Computed values

ordered PtS0.8SeTe0.2 [No. 156]
functional: SG4
calculated energy gap between occupied and unoccupied states: 0.000 eV

SnAg2BeTe4 [No. 121]
functional: PET-MAD-S 1.6 (machine-learned potential)
G_Hill: 17.55 GPa
aggregate Young's modulus Y (VRH): 46.46 GPa
C11: 55.72 GPa
C12: 36.58 GPa
C13: 36.46 GPa
C33: 65.87 GPa

SnGa2MgN4 [No. 121], Bi-for-Sn substitution (Bi_Sn), site fraction 1/4
functional: PBEsol
remark: doubtful
energy of substitution: 2.63 eV

Au5Zn2Ga2, (001) film, about 10 Å thick (on the ordered crystal's own axes), with Pt for the outermost Au
functional: PBEsol
electronic DOS in a window of about ±0.2 eV centered on the Fermi energy: 0.251 states/eV per atom

Ti6VFe2Pt3N3 [C2/m]
functional: r2SCAN
theoretical density: 9.202 g/cm^3
average distance from each atom to its closest neighbor: 2.138 Å
length of lattice vector a: 9.636 Å
b-axis length: 5.820 Å
lattice constant c: 6.948 Å
β angle of the conventional unit cell: 94.01 °

Cu9Ca2Sr [No. 12], (100) surface, 8.4 Å thick film
functional: optB88-vdW
remark: doubtful: the k-mesh, or the interpolation on it, may be too coarse
electronic DOS in a window of about ±0.2 eV centered on the Fermi energy: 0.384 states/eV per atom

RhTi5 [No. 123], Mn-for-Ti substitution (Mn_Ti) (next to 1 Rh and 12 Ti), site fraction 1/20
functional: r2SCAN
electronic DOS in a window of about ±0.4 eV centered on the Fermi energy: 1.133 states/eV per atom

CoAsO4 [No. 74]
functional: HSE06
formation energy from the elements: -1.21 eV per atom